LDA gives ordered Cd₀.₈Zn₀.₂S₀.₂Te₀.₈ (space group R3m, #160) (remark: doubtful: the gap is so narrow that the bands may be inverted) a hole eff. mass (directional harmonic avg.) of 0.107 m0.
optB88-vdW predicts that NbTa₂CN₂(112̄0) (space group P3m1, #156) (film 7.4 angstroms in thickness) (remark: doubtful: it includes the strain energy of another functional's geometry) has a surface energy γ of 3.24 J m-2.
r²SCAN+rVV10 predicts that GaNi₂La₂ (space group P4/mbm, #127) has a N(E) within ~0.2 eV of EF of 0.653 states/eV per atom.
GGA-PBEsol gives ordered Pd₂NiSi₃.₅Ge₀.₅ (space group Cm, #8) a formation enthalpy of -0.39 eV/atom.